Simulation summary

compound  space group  system  functional  theoretical E_g [eV]
petedunnite (CaZnSi₂O₆)  C2/c  -  hybrid DFT (HSE06)  6.2
LuCr2VS6  R-3  -  r²SCAN+rVV10  0.7
barium telluride  Pm-3m  -  DFT (r2SCAN)  1.2
Ce3Sb  Pm-3m  no spin  DFT-PBE  0.0
Pt₃BrCl₅  C2  -  DD-r²SCANH with spin-orbit coupling  2.7
Li2ZnCl4  Fd-3m  -  DFT (r2SCAN)  5.0
sodium selenate  Fd-3m  -  DFT (r2SCAN)  4.0
barium tetrafluoroborate  P422  -  DD-r²SCANH with spin-orbit coupling  13.9
LaSeBr  R-3m  -  r²SCAN+rVV10  2.9
CuPtAsS₂  Cmc2₁  -  DFT-PBE  0.0
Cs3(N3)Te  Cm  -  DFT (r2SCAN)  2.3
Li5Pd6In5  R-3m  -  r²SCAN+rVV10  0.0